DFT results

| Compound | Space group | Case | Method | Result |
|---|---|---|---|---|
| Hf2N3Ti | #139 | - | LDA | density of states within about 0.2 eV of the Fermi level 0.321 states/eV per atom |
| C2Nb3 | #167 | in the unit cell of Zr3C2 | GGA-PBEsol | density of states within about 0.2 eV of the Fermi level 0.635 states/eV per atom |
| B4InN4P | #160 | - | HSE06 | density of states within about 0.2 eV of the Fermi level 0.095 states/eV per atom |
| CaCoHP | #166 | - | r²SCAN | density of states within about 0.2 eV of the Fermi level 0.686 states/eV per atom |
| BCaPd3 | #99 | - | AM05 | density of states within about 0.2 eV of the Fermi level 0.387 states/eV per atom |
| AuCd | #62 | in the unit cell of AuGa | GGA-PBEsol | density of states within about 0.2 eV of the Fermi level 0.286 states/eV per atom |
| Hf2VN3 | Immm | - | LDA | density of states within about 0.2 eV of the Fermi level 0.545 states/eV per atom; largest spin moment on one atom 0.000 μB |
| Co2GeNi2Si | #99 | - | LDA | density of states within about 0.2 eV of the Fermi level 1.201 states/eV per atom; largest spin moment on one atom 0.000 μB |
| CuF6O2 | #2 | at 1 gigapascals | LDA | density of states within about 0.2 eV of the Fermi level 0.699 states/eV per atom; largest spin moment on one atom 0.000 μB |
| TiMoS2Se2 | P-6m2 | - | rVV10 | density of states within about 0.2 eV of the Fermi level 0.515 states/eV per atom; shear modulus (Hill average) 23.65 GPa; Young's modulus (Hill average) 61.04 GPa; elastic constant C11 153.0 GPa; elastic constant C12 47.28 GPa; elastic constant C13 15.40 GPa |
| C4Hf2NbSi | #156 | in the unit cell of NbTi2SiC4 | HSE06 | density of states within about 0.2 eV of the Fermi level 0.319 states/eV per atom |
| HfSeTe | P-3m1 | - | LDA | density of states within about 0.2 eV of the Fermi level 0.271 states/eV per atom |